First-principles data

HISS predicts that a rhenium atom occupying a hafnium lattice site (ReHf) in monoclinic HfO₂ (μ_tot(q = -2) = 3 μB, μ_tot(q = -3) = 2 μB, q = -3 in a metastable atomic configuration) (remark: one charge is never the lowest (negative U); the spin is unsure; such barriers missed their lab check, and real ones can be far lower) has an electron capture barrier Eb (classical, CCD, initial charge state q = -2) of 0.14 eV and a ΔEb for e⁻ capture (Marcus), initial charge state -2 of 0.15 eV.